With PBEsol, we obtain for Mg3MnO4(100) surface in I4/mmm (8.5 Å thick film) (remark: not the ground state) an ionization potential of 2.05 eV.